r2SCAN predicts that F_i in a-In-Zn-O (In:Zn = 5:1) (charge -1, as a fluoride ion, with F bonded to In at 2.16 Å, In at 2.40 Å, In at 2.47 Å, In at 2.50 Å) (remark: a learned potential made the glass) has a highest harmonic frequency from a partial Hessian of the defect atoms only of 381 cm^-1 and a q_Bader of that F of -0.81 e.
RPBE//rev-vdW-DF2 gives SiI3N(CH3)2* → SiI2N(CH3)2* + I* on the Si-terminated TaSi2(10-12) surface a transition-state energy referenced to the vapour-phase reactant of 0.86 eV.
PBEsol on HSE06 geometries predicts that a Si–Sb defect pair (Si_i–Sb_Si) in silicon (charge 0, spin 1/2, about Cs symmetry, nucleus: Si with 4 Si at 2.33 to 2.36 Å, 5.25 Å from the atom with the most spin, mean of 2 alike) (remark: the isotropic part lacks core polarization) has a ²⁹Si isotropic hf coupling (Axx + Ayy + Azz)/3 of -20.8 MHz and an axial spin-dipolar term b of the ²⁹Si A-tensor (A∥ = a_iso + 2b) of -1.24 MHz.
ωB97X-D3(BJ) gives the transition state of the gas-phase reaction CoCp(CO) + cyclo[NHSiH2NHSiH2] → CoH(cyclo[NSiH2NHSiH2])Cp(CO) (singlet path; second reactant: a molecular model of a silazane ring of two Si; surface modeled: silicon nitride) a d(H–N) of the breaking bond of 1.54 angstrom, a Mayer bond index of the breaking H···N bond of 0.17, an interatomic distance R(Co-H) of the incipient bond of 1.45 angstrom, a Mayer bond order between the bond-forming Co and H atoms of 0.70, an interatomic distance R(Co-N) of the incipient bond of 1.90 angstrom and a Mayer bond order between the bond-forming Co and N atoms of 0.66.
r2SCAN molecular dynamics gives the recoil ejection of CuCl from the surface of surface obtained by adding 1.5 Cl atoms per nm² to bare Cu(111) (kick along the outward normal to the group CuCl as a whole with ligands that it shared with its neighbours, which has 9 Cu-Cu and 2 Cl-Cu bonds to the surface and whose Cu lies 1.84 Å below the highest atom, 0.66 nm² cell at 0 K, one trajectory after a recoil of 4.85 eV) an upward displacement of the CuCl after 16.97 fs of 0.510 angstrom, an upward displacement of the CuCl after 35.24 fs of 1.01 angstrom, an upward displacement of the CuCl after 57.7 fs of 1.56 angstrom, an upward displacement of the CuCl after 81.33 fs of 2.04 angstrom, an upward displacement of the CuCl after 110.09 fs of 2.53 angstrom and an upward displacement of the CuCl after 150.28 fs of 3.05 angstrom.
PBEsol gives the band of the O-H stretch of weakly hydrogen-bonded OH bonded to Si (one mode per cell) at the reacting site before the step O-H* + SiH2I2 → O-SiH2I* + HI on hydroxylated α-cristobalite SiO2(101) (single silanols, 4.9 OH/nm²) (cell covering 1.6 square nanometres) (remark: such values missed their lab check in r2SCAN+rVV10) a harmonic wavenumber of 3493 cm^-1.
r2SCAN gives an O atom (bonded to 4 Ga; to 3 Ga without the defect; 3.78 Å from the defect) at interstitial H (charge -1; as a hydroxyl; nearest metals Ga at 2.2 Å, Ga at 2.7 Å, Ga at 3.0 Å, Ga at 3.2 Å and Ga at 3.3 Å) in a-Ga2O3 (remark: such values missed their lab check; a learned potential made the glass; metals trap two of the electrons, and in HSE06 such forms are almost never as stable as charge +1; includes a lasting rearrangement of the glass) a ¹⁷O quadrupole coupling constant (C_Q) of 3.93 MHz and a η (EFG) of 0.59.
HSE06 gives an extra Se atom at an interstitial site inside free-standing Janus monolayer MoSSe in the 2H phase (remark: the same atoms are lower as another defect; such sites, shapes and spins missed their lab check) a N_↑ − N_↓ (q = +2) of 0.0 μ_B, a N_↑ − N_↓ (q = +1) of 1 μ_B and a N_↑ − N_↓ (q = 0) of 0.0 μ_B.
HSE06 on r2SCAN geometries predicts that an O atom (bonded to 2 In and 2 Zn; 3.15 Å from the defect) at an O vacancy (charge 0; the missing O was bonded to 3 In; nearest metals In at 2.0 Å, Zn at 2.2 Å, In at 2.4 Å, In at 2.5 Å and In at 2.9 Å) in a-In–Ga–Zn–O with cation ratio In:Ga:Zn = 5:1:3 (remark: such values missed their lab check; a learned potential made the glass; the structure isn't a minimum in HSE06; it may ionize in a larger cell) has a ¹⁷O quadrupole coupling constant (C_Q) of 3.24 MHz.
binary-encounter-Bethe (BEB) theory on Hartree-Fock orbitals with an ωB97M-V threshold predicts that gaseous SeO2F (name: fluorodioxoselenium) (remark: not checked against measurements; its ionization threshold is unsure) has a 100 eV total electron ionisation (EI) cross-section of 6.07 Å², a 200 eV total electron ionisation (EI) cross-section of 5.39 Å², a 500 eV total electron ionisation (EI) cross-section of 3.45 Å² and a 1000 eV total electron ionisation (EI) cross-section of 2.17 Å².
PBE0-D3(BJ)/SMD//B3LYP-D4 predicts that the aqueous cleavage of the Al-N bond of Al(OH)2(H2O)-NHAl(OH)2(H2O) (a cluster model of AlN) by Cl⁻ (3 further explicit waters, etchant at 1 mol/L, a path on which the metal first binds the new group) (remark: this method missed its lab check; in ωB97M-V/SMD it lies below a neighboring minimum, so is no barrier from that side; includes the metal's uptake of water; the metal may hold too few waters; forms with a further bridge, which can be much lower, were left out) has a G_rel of the 1st TS (forming Al–Cl bond, 25 °C, zero at separated reactants) of 11.7 kJ/mol.
LAK with a full core hole on r2SCAN geometries gives an O atom (of a hydroxyl; neighbours Ga at 1.87 Å (which has 4 O), Zn at 2.09 Å (4 O), Zn at 2.09 Å (4 O); H at 1.000 Å; 1.0 Å from the defect) at interstitial H (charge +1; as a hydroxyl; nearest metals Ga at 2.5 Å, Zn at 2.5 Å, Zn at 2.5 Å, Zn at 2.6 Å and Ga at 3.0 Å) in a-InGaZnO4 (convolved with a 1 eV broadening function, energies calibrated on the observed peak of ZnO) (remark: such values missed their lab check; a learned potential made the glass) a leading-edge position of the O K-edge XAS at σ_abs = 0.25 Mb of 534.38 eV, an O K-edge XAS intensity-weighted average energy (IWAE, 528–548 eV) of 539.65 eV and a photon energy at the only peak of the oxygen K-edge X-ray absorption spectrum of 539.4 eV.
rev-vdW-DF2 predicts that CH adsorbed on Al-terminated Al3Ta(110) (remark: this method missed its lab check) has a formation energy referenced to gas-phase CH4 and H2 of 1.43 eV.
ωB97X-D3(BJ) gives gaseous SeH(NCO) (name: hydrido(isocyanato)selenium) a Hirshfeld charge of the selenium atom of 0.13 e, a Hirshfeld charge of the hydrogen atom of 0.06 e and a Hirshfeld charge on the isocyanato ligand of -0.19 e.
RPBE//rev-vdW-DF2 gives the decomposition of adsorbed BH2N(C(CH3)(NCH3))(CH3) to adsorbed N,N'-dimethylacetamidinate and adsorbed BH2 over Ru(10-15) (Me-amd: N,N'-dimethylacetamidinate) (remark: not checked against measurements) a reaction energy relative to isolated adsorbed species, without coadsorbate interactions of -0.69 eV.
TASK predicts that missing O atom near the interface of an Al2O3 film on GaN(0001) (interface 1, GaN (0001) (Ga face)/amorphous Al2O3, d = 3.6 Å into the Al2O3, site bonded to 3 Al atoms) (remark: one site in one model; a metastable level in HSE06; the same calculation in HSE06 missed its lab check) has an energy of the +1/0 transition level relative to the valence-band edge of GaN of 2.34 eV.
PBEsol (partly with r2SCAN force constants) + T-matrix and Boltzmann transport gives a Hf dopant on a Be site (HfBe) in bromellite (beryllium oxide) (+2 charge state, 1 × 10²⁰ defects per cm³, excluding scattering by free carriers, isotropic average) (remark: the same calculation in r2SCAN missed its lab check on dopants that give free carriers; the defect's scattering is probably a little low; rough, as a distortion around the defect is nearly unstable) a relative lowering of the 300 K lattice thermal conductivity of 66 % and a thermal resistivity increment ΔW (300 K) of 5.1 m K/kW.
transition-state theory on rev-vdW-DF2//r2SCAN+rVV10 predicts that the reaction Mo(PhEt)2 → C16H19Mo* + H* (by C-H scission; Mo(PhEt)2 = bis(ethylbenzene)molybdenum) at a full inhibitor layer of butylphosphonic acid (bound by BuPO3H2 → PC4H10O3* + ½ H2; 5.4 per nm²), less one molecule per cell, on bare W(110) (1.48 nm² cell, gas at 10 Pa) (remark: not checked against measurements; an unconfirmed saddle; the reference layer relaxed to a lower form; with estimated vibrations) has an activation energy for reaction out of the adsorbed state from the Arrhenius equation at 250 °C of 2.26 eV, a log k (base 10, k in s⁻¹) for the surface reaction from the adsorbed state at 250 °C of -10.1, a log10 of the reverse rate constant in s⁻¹ at 250 °C of 9.2 and a log10 of the reaction probability per surface collision at 250 °C of -24.7.
scalar-relativistic MP2 predicts that an isolated Mn⁰–Ba⁰ atom pair (pair energy minus the sum of the isolated-atom energies, lowest state found) (remark: not checked against measurements; far from CCSD(T), as second order isn't enough) has an interatomic potential energy U(r) at r = 1.4 Å of 23.27 eV and an interatomic potential energy U(r) at r = 1.6 Å of 7.784 eV.
transition-state theory on rev-vdW-DF2//r2SCAN+rVV10 predicts that the reaction Hf(NMe2)4 → HfC8H24N4(H)* (in which the surface's O-H bond parts, with what it took from the surface in brackets; Hf(NMe2)4 = tetrakis(dimethylamido)hafnium) at a full inhibitor layer of benzenethiol (bound by PhSH + OH* → C6H5S* + H2O; 4.2 per nm²) on amorphous HfO2 with 6.7×10¹⁴ OH/cm² (1.19 nm² surface unit cell, gas-phase pressure of 10 Pa) (remark: not checked against measurements; an unconfirmed saddle; one patch of a glass that a learned potential made; other bonds change too; with estimated vibrations) has an activation energy for reaction out of the adsorbed state from the Arrhenius equation at 250 °C of 2.54 eV, a log k (base 10, k in s⁻¹) for the surface reaction from the adsorbed state at 250 °C of -14.6 and a base-10 logarithm of the per-site forward rate in s⁻¹ at 250 °C, assuming no reverse reaction of -24.0.
optB88-vdW//rev-vdW-DF2 predicts that Al(CH3)2Cl2(ads) → Al(CH3)Cl2(ads) + CH3(ads) on Al3Ti(110) with Al termination (remark: this method puts whole depositions too far uphill) has a reaction energy relative to isolated adsorbed species, without coadsorbate interactions of -0.22 eV.
LAK on r2SCAN geometries gives a Ga atom (bonded to 4 O; 3.85 Å from the defect) at an O vacancy (charge 0; the missing O was bonded to 1 In and 2 Ga; nearest metals Ga at 1.5 Å, Ga at 1.6 Å, In at 2.7 Å, Zn at 3.3 Å and In at 3.5 Å) in a-In–Ga–Zn–O with cation ratio In:Ga:Zn = 1:3:2 (remark: such values missed their lab check; a learned potential made the glass) a gallium-71 quadrupolar coupling C_Q of -16.2 MHz.
HSE06+D3(BJ)//r2SCAN+rVV10 gives a cluster of 6 Re atoms on the bare (0001) surface of α-Al2O3 (lowest total energy among the structures sampled, no cluster-surface reaction) (remark: the same calculation in r2SCAN+rVV10 missed its lab check; the flat form isn't level) an energy released per atom when isolated adatoms aggregate into the cluster (positive if exothermic) of 3.07 eV, an Eb = (E_slab + n E_atom − E_cluster/slab)/n of 4.64 eV and a binding energy relative to separate adsorbed clusters of 4 and 2 atoms (positive if bound) of 5.15 eV.
PBE0-D3(BJ)//ωB97X-D3(BJ) predicts that the gas-phase reaction H2O + Si(CH3)(OSiH3)3 → CH4 + Si(OH)(OSiH3)3 (second reactant: a molecular model of a methyl; surface modeled: a low-k organosilicate) (remark: not checked against measurements) has a heat of reaction ΔH at 298 K of -98.7 kJ/mol.